DFT results

ScInSe2 (R-3m), temperature: 600, bands: hse06 / Boltzmann transport with scattering in proportion to the density of states (r²SCAN's bands fitted to HSE06's, with spin-orbit coupling) / undoped Seebeck coefficient at 600 K (scattering rate proportional to the DOS) 391 uV/K
BaY2Se4 (Pnma) / DFT-r2SCAN / r2SCAN phonon thermal conductivity in the a direction at 300 K from Boltzmann transport theory 1.69 W m⁻¹ K⁻¹ / BTE-calculated b-direction phonon thermal conductivity κ_ph at 300 K in r2SCAN 3.68 W m⁻¹ K⁻¹ / κ_ph ∥ c (300 K, BTE, r2SCAN) 1.77 W m⁻¹ K⁻¹ / phonon mean free path at 50% cumulative lattice thermal conductivity at 300 K (BTE, r2SCAN) 22.6 nm / r2SCAN-BTE orientationally averaged lattice thermal conductivity at 300 K in the isotopically pure limit 2.41 W m⁻¹ K⁻¹ / r2SCAN BTE 4ph share of heat-carrying phonon scattering at T = 300 K 8.0 %
calcium carbide-III / DFT-HSE06 / net spin moment 0.0 μB/atom
Gd3CuO6 (P-1) / DFT-HSE06 / volume 13 Å³ per atom
MnCoB3 (Cmcm), element: B / DFT-r2SCAN / average B 1s screening shift -0.15 eV
Cd4TeS3 (R3m) / DFT-r2SCAN / ΔE_f -0.7 eV per atom
GaMoO4 (I41md) / r²SCANh / volume 10 Å³ per atom
(20-21)-oriented GdCo3B2 surface (P6/mmm) / DFT-r2SCAN / WF 3.7 eV